{"formula": "GaAs (gallium monoarsenide)", "sg": "F-43m", "case": "ordered alloy with antimony at a site fraction x = 1/4 on the arsenic sublattice, neutral Ga4As3Sb supercell, space group P-43m, uniaxial tension along [111], all other stress components relaxed", "xc": "r²SCAN", "remark": "not checked against measurements; earlier instabilities weren't tested", "theoretical tensile strength, taken at the first true-stress peak [GPa]": 11.7, "engineering strain at the peak of the tensile stress–strain curve [%]": 15, "change in ideal tensile strength relative to the pure host [%]": -10.9}
{"formula": "AlN (aluminium nitride)", "sg": "P6_3mc", "case": "B4 structure, tensile axis ∥ [2-1-10], uniaxial stress state", "xc": "RPBE", "remark": "the same calculation in r2SCAN missed its lab check", "theoretical tensile strength, taken at the first true-stress peak [GPa]": 34.5}
{"formula": "SiO2 (silicon(IV) oxide)", "sg": "P3_121", "case": "low-quartz structure, tension ∥ [10-1-1], all other σij = 0", "xc": "r²SCAN", "remark": "this method missed its lab check; the functionals may not fail in the same way; the indices depend on the axes' setting, which may be turned 180° about c from the usual one; the crystal gives way abruptly", "theoretical tensile strength, taken at the first true-stress peak [GPa]": 5.06}
{"formula": "interstitial O at the Σ5 (210)[001] symmetric tilt grain boundary in fcc Cu", "case": "one O atom per 0.14 nm² of GB area, tension normal to the GB at 0 K, lateral lattice parameters fixed, 30-site bicrystal, minimum width 3.6 Å, GB spacing 12 Å", "xc": "RPBE", "remark": "not checked against measurements; a rearranged structure's, as it gave way in part first, so it may depend much on the loading steps; usually a few % past an instability", "theoretical tensile strength (peak normal stress) [GPa]": 7.3}